formula; case; method; mean length of its Ni-Ni bonds to the surface (before the kick) [Å]; mean length of its Ni-Si bonds to the surface (before the kick) [Å]; Bader charge of the kicked Ni (before the kick) [e]; mean Bader charge of the Ni bonded to it (before the kick) [e]; mean Bader charge of the Si bonded to it (before the kick) [e]
bare NiSi(010), in the setting Pnma, whose b is the shortest axis; recoil ejection of Ni from the surface, outward normal kick, Ni site with 3 Ni-Ni and 4 Ni-Si bonds to the surface, 0.03 Å down from the uppermost atom, 1.13 nm² surface cell at 0 K; r²SCAN; 2.72; 2.25; -0.57; -0.35; 0.49